Computed values

| formula | case | theory | remark | O 1s BE shift (initial state only) vs. mean O BE of the defect-free film [eV] | change in the atom's initial-state O 1s binding energy on introducing the defect [eV] |
|---|---|---|---|---|---|
| amorphous oxide of In and Ga in the atomic ratio 1:1 | O atom (bonded to 1 In and 2 Ga; 3.14 Å from the defect) at an O vacancy holding one H (charge +1; as H on metal; the missing O was bonded to 1 In and 2 Ga; nearest metals Ga at 1.9 Å, In at 2.3 Å, Ga at 2.8 Å, In at 3.5 Å and In at 3.6 Å) | r²SCAN | not checked against measurements; a learned potential made the glass; without the cell's charged background, about 0.2 eV higher per unit of positive charge; with the core hole its sign may differ | -0.59 | -0.16 |